[r2SCAN on HSE06 geometries] beta-Si3N4, S-for-N substitution (S_N), charge -2, spin 1/2, on the N site with 3 Si at a mean 1.74 Å, about C1 symmetry, nucleus: Si with 4 N at 1.70 to 1.75 Å, 5.49 Å from the atom with the most spin (remark: this charge is never the stable one; the isotropic part lacks core polarization): isotropic ²⁹Si hyperfine parameter A_iso = -22.4 MHz, anisotropic part b of the silicon-29 hyperfine interaction (where A∥ = a + 2b) = -1.21 MHz
[DFT-HSE06] diamond cubic Si (Fd-3m), Zn on Si's site, charge 0, spin 1, about C3v symmetry, nucleus: Si with 4 Si at 2.34 to 2.36 Å, 3.81 Å from the atom with the most spin, mean of 3 alike (remark: the ground state is unsure; sensitive to the k-mesh; the isotropic part lacks core polarization): isotropic ²⁹Si hyperfine parameter A_iso = -2.03 MHz, anisotropic part b of the silicon-29 hyperfine interaction (where A∥ = a + 2b) = -1.24 MHz
[DD-PBE0 on HSE06 geometries] 4H-SiC (P63mc), interstitial C next to interstitial O, 4H polytype, charge -1, spin 1/2, about Cs symmetry, nucleus: Si with 4 C at 1.83 to 1.89 Å, 2.61 Å from the atom with the most spin, mean of 2 alike (remark: the isotropic part lacks core polarization): isotropic ²⁹Si hyperfine parameter A_iso = -103 MHz, anisotropic part b of the silicon-29 hyperfine interaction (where A∥ = a + 2b) = -7.63 MHz
[DD-PBE0 on HSE06 geometries] alpha-quartz SiO2, C-for-Si substitution (C_Si), charge +1, spin 1/2, about C1 symmetry, nucleus: Si with 4 O at 1.61 to 1.62 Å, 4.15 Å from the atom with the most spin (remark: the isotropic part lacks core polarization): isotropic ²⁹Si hyperfine parameter A_iso = -0.69 MHz, anisotropic part b of the silicon-29 hyperfine interaction (where A∥ = a + 2b) = -0.32 MHz